formula	space group	case	theory	remark	result
As4 Cd1 Zn1	#7	(1 0 2) facet	DFT (r2SCAN)	-	specific surface energy 0.52 J m⁻²
N6 Nb1 Sc1 Zr4	#12	-	DFT (PBEsol)	-	formation energy per atom -1.86 eV/atom
(C2H6)(CH4)(HCl)2(PCl2F)	#1	(1 0 -1) facet	r2SCAN+rVV10	-	specific surface energy 0.08 J m⁻²
MgTe2 (magnesium ditelluride)	#58	-	r2SCAN+rVV10	-	formation energy per atom -0.67 eV/atom
B4 Gd2 Mn1 Re1	#11	-	DFT (r2SCAN)	-	formation energy per atom -0.47 eV/atom
Al1 Cu3 In2 O6	#12	-	DFT (r2SCAN)	without LO-TO splitting	top zone-centre optical mode 707 1/cm
Ni2Zn2Ga	P-3m1	-	DFT (r2SCAN)	-	G-modulus 48 GPa; E-modulus 128 GPa
CaZnSi7P2	P21/m	-	hybrid DFT (HSE06)	-	calculated lowest direct bandgap 0.41 eV; density 2.73 g/cm³
Ag1 Ir1 Ra6	#146	-	DFT (r2SCAN)	-	atomic volume 58.0 Å3/atom
YInO2F2	P21	-	DFT (r2SCAN)	-	incompressibility 61 GPa
N2 Sc1 Ti1	#12	-	DFT (r2SCAN)	-	atomic volume 10.3 Å3/atom
Os2 Ru2 Sn2 Ta1 Y1	#115	temperature: 300	DFT (r2SCAN)	-	lattice contribution to the thermal conductivity at 300 K, maximized over direction (Boltzmann equation, r2SCAN functional) 10.47 W/mK; isotopically pure average lattice thermal conductivity at 300 K (r2SCAN, BTE) 10.32 W/mK; four-phonon contribution to the total scattering rate of heat-carrying phonons at 300 K (BTE, r2SCAN) 6.2 %; κ-weighted median phonon MFP (r2SCAN, BTE, 300 K) 28.2 nm; lattice contribution to the thermal conductivity along a at 300 K (Boltzmann transport, r2SCAN functional) 10.47 W/mK; b-axis κl at T = 300 K obtained by solving the BTE with the r²SCAN functional 10.47 W/mK